| Compound | Space group | System | Method | Result |
|---|---|---|---|---|
| Fe2CoNi5 | Pmmm, No. 47 | -2.4% biaxial strain parallel to (100) | PBE | density of states within about 0.2 eV of the Fermi level 0.666 states/eV per atom; spin polarisation near the Fermi level -55.47 %; largest spin moment on one atom 2.755 μB |
| GaP | P-6m2, No. 187 | - | LDA | density of states within about 0.2 eV of the Fermi level 0.425 states/eV per atom; mean Fermi velocity 10.19 10⁵ m/s |